Simulation summary

1. orthorhombic Zn2SrSi2O7 (#63), ion: H, by: interstitial, directions: 3: r2SCAN (on a learned potential's structures, which DFT didn't relax again where its forces were small, with any size correction from that potential's own relaxations) migration energy E_m for 3D diffusion of H_i 1.05 eV